First-principles data

Ca in Al at 850 K; r²SCAN; ΔG_seg at grain boundaries: -1.03 eV; most negative segregation energy: -1.44 eV; misfit volume ΔV: 17.4 Å3
CdCl₂(0001) (R-3m) on SnSe₂(0001) (P-3m1); r²SCAN+rVV10; work of separation per unit area: 0.232 J/m2; smallest cross-interface atomic separation: 3.79 Å; interface dipole: -0.0409 eV